Q: What does DD-PBE0 on HSE06 geometries give for the (C(O)–Hf(Zr)) defect complex in monoclinic ZrO2 (space group #14) (charge -1, spin 1/2, on the O site with 4 Zr at a mean 2.21 Å, about C1 symmetry, nucleus: Hf with 6 O at 2.08 to 2.25 Å and 1 C at 2.23 Å, part of the defect, 2.23 Å from the atom with the most spin) (remark: this charge is never the stable one)?
A: The net spin on the atom (in its Voronoi cell) is -0.001 electrons.

Task: estimate the transition-state theory on r2SCAN+rVV10 result for the reaction Mg(C5H5)2(g) + H* → MgC5H5* + C5H6(g) (exchange with a surface group; the molecule's C atom bonds to the surface group's H atom, and the rest of the molecule stays on the surface) at a surface P atom on H-covered GaP(001)-2×2 (one H on each dimer, 1.18 nm² cell) (remark: not checked against measurements; the products lie above the transition state).
Answer: log10 of the rate constant of crossing the barrier in s⁻¹ (from the adsorbed state, 400 °C) 8.0, log10 of the rate constant of crossing the barrier in s⁻¹ (from the adsorbed state, 550 °C) 8.9 and log10 of the rate constant of crossing the barrier in s⁻¹ (from the adsorbed state, 700 °C) 9.6

Q: What does HISS give for a near-interface O vacancy complexed with 2 H atoms at HfO2/Si(001) (a-HfO2, 2.7 Å from interface 1 = upper Si(001) surface in contact with HfO2) (remark: one site in one model; a nearby site is lower; a lower state of another sort isn't counted; a lower structure may be missing; the passivant doesn't stay bonded at the defect; not checked against measurements)?
A: The binding energy (positive if bound) relative to 2 free H atoms (Fermi level at the VBM of Si) is 5.35 eV.

Task: estimate the LAK on r2SCAN geometries result for a Zn atom (bonded to 5 O; 3.96 Å from the defect) at an O vacancy (charge +2; the missing O was bonded to 2 In and 2 Zn; nearest metals In at 2.2 Å, Zn at 2.5 Å, Zn at 2.5 Å, Zn at 2.9 Å and Zn at 3.2 Å) in non-crystalline In–Ga–Zn oxide with [In]:[Ga]:[Zn] = 5:1:6 (remark: such values missed their lab check; a learned potential made the glass; includes a lasting rearrangement of the glass).
Answer: quadrupole coupling C_Q of ⁶⁷Zn -8.6 MHz

Task: estimate the DFT (PBEsol) result for the band of the C-O stretch of O bonded to C and two Mo (the higher in wavenumber of 2 such; one mode per cell) at the reacting site after the step W(CO)6 → W(CO)5* + CO* on bare Mo(110) (1.1 nm² cell) (remark: the product may have lower forms).
Answer: mean length of the stretching bonds 1.281 Å

Task: estimate the TASK result for interstitial O near the interface of Al2O3 on GaN(0001) (3.2 Å into the GaN from interface 1, the Ga face, (0001), of GaN against Al2O3, bonded to 4 Ga at charge +2, bonded to 2 Ga + 1 N at charge 0) (remark: one site in one model; shallow levels aren't counted; includes a wider rearrangement of the stack; the defect moves or rebonds away from this site).
Answer: stable charge with the Fermi level at the VBM of GaN 2 e and stable charge with the Fermi level at the CBM of GaN 0.00 e

Q: What does r2SCAN+rVV10 give for monoclinic (P21/c) Hf0.5Zr0.5O2 with C on 1.56% of the anion sites and compensating vacancies on 1.56% of the O sites (stress-free, one quasi-random Hf16Zr16CO62 cell)?
A: The mean Bader charge of Hf is 2.70 e, the mean Bader charge of Zr is 2.66 e, the mean Bader charge of O is -1.35 e and the mean Bader charge of C is -1.96 e.

Q: What does a mean-field microkinetic model on r2SCAN+rVV10//rev-vdW-DF2 (worse than guessing on published processes) give for the thermal Rh ALD recipe on Rh(211) with a Rh(HFAC)(CO)2 dose, then a dose of O2, then one of H2 (doses: 10 Pa for 2 s then 100 Pa for 10 s then 100 Pa for 10 s, with 5 s purges, hfac: hexafluoroacetylacetonate) (remark: this model missed its lab check; every site acts as a step edge in the model; the precursor already loosens a ligand as it lands; the model has no sink for the precursor's carbon, so any that stays limits growth; saturation is unsure, as dense layers rebuild the surface; the slab's lower magnetic state isn't used)?
A: The lowest temperature of the ALD window (scanned from 50 to 400 °C) is 100 °C.

Q: What does DFT (r2SCAN) give for an O atom (bonded to 2 In and 2 Zn; 3.21 Å from the defect) at interstitial H (charge +1; as a hydroxyl; nearest metals Zn at 2.5 Å, Zn at 2.5 Å, In at 2.6 Å, Zn at 2.9 Å and Zn at 2.9 Å) in amorphous In-Zn-O with In:Zn = 1:1 (remark: not checked against measurements; a learned potential made the glass; without the cell's charged background, about 0.2 eV higher per unit of positive charge; with the core hole its sign may differ)?
A: The initial-state O 1s binding-energy shift (relative to its element's mean in the defect-free film) is 0.07 eV and the initial-state O 1s binding-energy shift (relative to the same atom without the defect) is 0.01 eV.

Task: estimate the DFT-LDA result for ZrO2:(Al,V) in the polar Pca2₁ phase, on 3.12% and 3.12% of cation sites respectively (σ = 0, one Zr30AlVO64 SQS supercell, coherent polarization reversal with polar/spacer layer exchange) (remark: the same calculation in r2SCAN+rVV10 missed its lab check; real films switch at far lower fields).
Answer: intrinsic coercive field from the path's steepest slope (forward) 6.9 MV/cm and intrinsic coercive field from the path's steepest slope (backward) 6.5 MV/cm

Q: What does DFT (r2SCAN) give for Tl-doped 4H-SiC (P6₃mc, 1.56% of C sites substituted, 7.6×10²⁰ cm⁻³) (ordered neutral h-site dopants, 4 Si neighbors, undoped-host lattice (r2SCAN), site sym. 3m, w/o SOC) (remark: not checked against measurements; another form is close in energy, and other methods may prefer it)?
A: The share of the conduction band edge on Tl is 2.8 % and the spin splitting of the conduction band edge (minority minus majority) is 0.011 eV.

Q: What does HSE06 on r2SCAN geometries give for an O atom (bonded to 1 Ga and 2 Zn; 2.85 Å from the defect) at interstitial H (charge -1; as H on metal; nearest metals Zn at 1.5 Å, Zn at 2.0 Å, Zn at 2.7 Å, Zn at 2.8 Å and Zn at 3.0 Å) in amorphous Ga-Zn-O with Ga:Zn = 1:5 (remark: such values missed their lab check; a learned potential made the glass; usually not the lowest form at this charge)?
A: The quadrupole coupling C_Q of ¹⁷O is 5.39 MHz.

Q: What does r2SCAN on PBEsol geometries give for substitutional W on the Zr site at a prismatic ⟨a⟩ edge dislocation in Zr (space group #194) (Burgers vector b = 1/3⟨11-20⟩, dislocation line ∥ [0001], glide plane (1-100), defect spacing along the line 10.2 Å) (remark: this method missed its lab check in other metals)?
A: The binding energy to the dislocation (positive if they attract) is 1.06 eV.

Q: What does r2SCAN+rVV10 give for tetragonal (P42/nmc) HfO2 doped with Sr on 3.12% of the cation sites, with compensating vacancies on 1.56% and uncompensated vacancies on 1.56% of the O sites (0 GPa, Hf31SrO62 quasirandom supercell, single configuration) (remark: the tetragonal cell is distorted, and is tetragonal only on average)?
A: The volume per cation site is 33.18 Å³.

Q: What does DD-r2SCAN give for the (Sn(Si)–Zn(Si)) defect complex in Si (total magnetic moment 1 μB for q = -1 and 0 μB for q = -2) (remark: such values missed their lab check)?
A: The relaxation energy (charge -1, from the geometry of charge -2) is 0.13 eV, the Huang Rhys factor (charge -1, from the geometry of charge -2) is 5.7, the effective phonon energy (charge -1, along the -1/-2 configuration coordinate) is 23 meV, the relaxation energy (charge -2, from the geometry of charge -1) is 0.14 eV, the Huang Rhys factor (charge -2, from the geometry of charge -1) is 5.6 and the effective phonon energy (charge -2, along the -1/-2 configuration coordinate) is 24 meV.

Q: What does DD-r2SCAN give for the (V(O)–H(i)) defect complex in monoclinic HfO2 (on O bonded to 3 Hf at 2.08 Å on average, magnetization 0 μB per cell at charge +1 and 1 μB per cell at charge 0) (remark: one charge is never the lowest (negative U))?
A: The transition level above valence band (+1/0) is 5.79 eV and the transition level below conduction band (+1/0) is 0.79 eV.